Pt$_{8}$Ti (#139), Ge-for-Pt substitution (GePt) (next to 11 Pt and 1 Ti), 4.17% Ge / hybrid DFT (HSE06) / near-Fermi-level density of states (DOS, window half-width ≈ 0.4 eV) 0.556 states/eV per atom
NTa (#189), Ag-for-Ta substitution (AgTa) (3-fold site), 16.7% Ag / HISS / near-Fermi-level density of states (DOS, window half-width ≈ 0.4 eV) 0.224 states/eV per atom
MoS$_{3}$TaTe (#6), As-for-S substitution (AsS) (site 1 of 6), 1 in 12 / HSE06+D3(BJ) / near-Fermi-level density of states (DOS, window half-width ≈ 0.4 eV) 0.345 states/eV per atom
Hf$_{2}$RhV$_{3}$ (#166), neutral Rh antisite on the vanadium site ($\mathrm{Rh_{V}}$), 24-atom cell / r²SCAN-L / near-Fermi-level density of states (DOS, window half-width ≈ 0.4 eV) 0.909 states/eV per atom